1. the reaction Ir(EtCp)(chd)* → Ir(cyclo[CH2CHCHCHCHCH])(EtCp)* + H* on Ir(211), chd: 1,3-cyclohexadiene: r2SCAN+rVV10//rev-vdW-DF2 (remark: the same calculation in rev-vdW-DF2 missed its lab check; DFT didn't follow the whole path) activation barrier from the adsorbed reactant 0.15 eV, energy of the transition state relative to the gas-phase reactant -5.53 eV